Computed values

barium zincate (No. 152), element: O, temperature: 1200, vacancies: 2 / PET-MAD corrected by r2SCAN+U, by classical dynamics / base-10 logarithm of the oxygen tracer diffusivity D* (or its upper bound) at 1200 K and 2% vacancies on the O sublattice, by MD using a DFT-corrected machine-learning potential -7.12 cm²/s / log σ_ion (or upper bound) for O at T = 1200 K and 2% O-site vacancy concentration -1.79 log₁₀ of S/cm / Arrhenius activation energy of oxygen diffusivity with 2% of oxygen sites unoccupied from MD simulations using a DFT-corrected machine-learning potential 0.75 eV
SrBi2O4 (No. 12) / PET-MAD corrected by r2SCAN+U, by classical dynamics (remark: perhaps an upper limit) / base-10 logarithm of the oxygen tracer diffusivity D* (or its upper bound) at 1200 K and 2% vacancies on the O sublattice, by MD using a DFT-corrected machine-learning potential -6.24 cm²/s
LuBi3O6 (No. 11), element: O, temperature: 1200, vacancies: 2 / PET-MAD corrected by r2SCAN+U, by classical dynamics / base-10 logarithm of the oxygen tracer diffusivity D* (or its upper bound) at 1200 K and 2% vacancies on the O sublattice, by MD using a DFT-corrected machine-learning potential -5.30 cm²/s / log σ_ion (or upper bound) for O at T = 1200 K and 2% O-site vacancy concentration 0.27 log₁₀ of S/cm / Arrhenius activation energy of oxygen diffusivity with 2% of oxygen sites unoccupied from MD simulations using a DFT-corrected machine-learning potential 0.53 eV
CdTiO3 (Pnma), element: O, temperature: 1200, vacancies: 2 / PET-MAD corrected by r2SCAN, by classical dynamics / base-10 logarithm of the oxygen tracer diffusivity D* (or its upper bound) at 1200 K and 2% vacancies on the O sublattice, by MD using a DFT-corrected machine-learning potential -6.28 cm²/s / log σ_ion (or upper bound) for O at T = 1200 K and 2% O-site vacancy concentration -0.64 log₁₀ of S/cm / Arrhenius activation energy of oxygen diffusivity with 2% of oxygen sites unoccupied from MD simulations using a DFT-corrected machine-learning potential 0.48 eV